Calculated properties

crystal; case; functional; remark; VBM-referenced vertical level of monoclinic HfO2, charge -1 to 0 [eV]; Franck-Condon relaxation energy in charge state 0 after the vertical transition from -1 [eV]; ΔQ = (Σ mi ΔR_i²)^½ between charge states 0 and -1 [amu^½ Å]
C on Hf's site near the interface of monoclinic HfO2(001) on amorphous SiO2; 0.4 Å into the monoclinic HfO2 from interface 2, at a site bonded to 7 O; HSE06 hybrid DFT; "one site in one model; a metastable level; includes a wider rearrangement of the stack; this method missed its lab check"; 4.16; 1.32; 4.5